Calculated properties

- AlGa2AsSb2 in P3m1, #156, biaxially strained by +0.5% in the (0001) plane: PBEsol lowest optical phonon at the zone centre (negative if imaginary) 40.87 cm⁻¹